DFT results

MACE-MPA-0+D3(BJ) (machine-learned potential) predicts that cubic Ag₂O (biaxially strained by +1.6% in the (001) plane, cell otherwise fixed) has an energy relative to the unstrained cell of 3.812 meV/atom and a mean in-plane stress, positive in tension of 2.038 GPa.
DFT (r2SCAN) gives monoclinic ordered PdNi₃Ge₀.₅Si₃.₅ [#6] a volume of 12.8 Å³ per atom.
DFT-PBEsol predicts that Ag6SiCrO8 [R3] (on the lattice of Ag6SiMoO8) (remark: doubtful) has a computed smallest direct gap of 1.009 eV.
DFT (LDA) gives trigonal AgCuIn [#156] a volume of 16.0 Å³ per atom.
HSE06@PBE gives SnSi2O6 [C222] a computed smallest direct gap of 5.151 eV.
hybrid DFT (HSE06) predicts that trigonal NaInBr₄ [#156] (-1% [112̄0] uniaxial strain) has a computed smallest direct gap of 0.458 eV.
DFT-PBEsol gives cubic ordered Sn₀.₃₇₅Si₀.₆₂₅ [#215] (-2.4% [111] uniaxial strain) a computed band gap of 0.23 eV.
SevenNet-0+D3(BJ) (machine-learned potential) predicts that moissanite-6H (SiC) (input structure in space group P63mc) has an energy relative to the R3m structure of 0.19 meV/atom.
DFT-PBE predicts that tetragonal ordered Ge₀.₈Sn₀.₂S₀.₆Te₀.₄ [#107] has a formation energy of -0.13 eV per atom.
PET-MAD-S 1.6 (machine-learned potential) predicts that orthorhombic ZrSi [#63] has a formation energy of -0.55 eV per atom. Experiment gives ZrSi (phase not stated) a formation enthalpy of -155 kJ/mol (298 K).
MACE-MPA-0 (machine-learned potential) predicts that NaLiLa2Hf4O12 [P1] (remark: without LO-TO splitting) has a highest zone-center phonon frequency of 765 cm⁻¹.
MACE-MPA-0+D3(BJ) (machine-learned potential) gives In5As4Sb [R3m] (remark: without LO-TO splitting) a highest zone-center phonon frequency of 220 cm⁻¹.
AM05 predicts that orthorhombic HfZr₂SiO₈ [#25] has a computed band gap of 1.65 eV.
LDA+U predicts that tetragonal Mg₂CuO₂Cl₂ [#139] has a density of states within about 0.2 eV of the Fermi level of 0.115 states/eV per atom.
PBE+D3(BJ) gives trigonal TiPBr [#156] (-1% biaxial strain parallel to (0001)) a volume of 20.4 Å³ per atom.
PW91 gives TiWAl [P-6m2] a density of states at the Fermi level of 0.450 states/eV per atom and a mean Fermi velocity of 4.956 10⁵ m/s.
hybrid DFT (HSE06) gives orthorhombic B₃PAsSb [#44] a computed smallest direct gap of 1.217 eV.
DFT (LDA) gives Hf3ZrO8 [C2/c] a mean electron effective mass of 0.83 electron masses.
DFT-PBE predicts that VPtS4 [P2/m] (at 2 GPa) has a net magnetic moment of 0.18 μB per atom.
MACE-MPA-0 (machine-learned potential) predicts that trigonal Cu₅Zn [#164] (-1.2% biaxial strain parallel to (112̄0)) has a volume of 12.2 Å³ per atom.
DFT (r2SCAN) predicts that TaAs [Fm-3m] has a density of states within about 0.2 eV of the Fermi level of 0.766 states/eV per atom, a mean Fermi velocity of 6.500 10⁵ m/s and an energy relative to the I41md structure of 594.0 meV/atom.
MACE-MPA-0+D3(BJ) (machine-learned potential) gives tetragonal ordered In₀.₅Al₀.₅N [#122] (+1.2% biaxial strain parallel to (001)) an energy relative to the unstrained cell of 1.881 meV/atom and a mean in-plane stress, positive in tension of 1.940 GPa.
DFT-PBEsol predicts that GeSi4 [R-3m] (+1.8% shear strain between [11-20] and [1-100]) has a mean distance to the nearest neighbour of 2.356 Å, a shortest distance from Ge to its first shell of neighbours of 2.374 Å and a longest distance from Ge to its first shell of neighbours of 2.402 Å.
DFT (r2SCAN) gives rhombohedral ordered Sc₀.₄Ga₀.₂Al₀.₄N [#166] a hole mass (harmonic mean over directions) of 0.607 m_e.